InGaZnO4 in a low-density amorphous state at 5.24 g/cm³, O atom (bonded to 1 In and 2 Zn; 3.47 Å from the defect) at interstitial H (charge +1; as a hydroxyl; nearest metals Zn at 2.4 Å, In at 2.5 Å, In at 2.7 Å, In at 2.7 Å and Zn at 3.6 Å) by HSE06 on r²SCAN geometries (remark: such values missed their lab check; a learned potential made the glass) => quadrupole coupling C_Q of ¹⁷O 5.63 MHz